Formula & Functional & Remark & log10(kf/s⁻¹) at 200 °C & log10(kf/s⁻¹) at 300 °C & log10(kf/s⁻¹) at 400 °C & log10 kb (s⁻¹ per site, unit coverages) at 300 °C & log10 of the reaction probability per gas-surface collision at 300 °C \\
\hline
dissociation of adsorbed AlH2F into adsorbed AlHF and H on Mo(110) & harmonic transition-state theory on r²SCAN+rVV10//rev-vdW-DF2 & the same calculation in rev-vdW-DF2 missed its lab check on barriers & 12.7 & 12.7 & 12.7 & 11.3 & 0.0 \\